Simulation summary

r2SCAN+U predicts that CaFeRuO4 (Pmc21) has a calculated energy gap of 0.00 eV.
HSE06 gives beta-NbO(PO$_4$) (Pnma) a calculated energy gap of 3.76 eV.
r2SCAN predicts that CaFe8As25 (Pm-3) has a calculated energy gap of 0.00 eV.
r2SCAN predicts that Ba$_3$ScRhBi$_4$ (P2$_1$2$_1$2$_1$) has a calculated energy gap of 0.00 eV.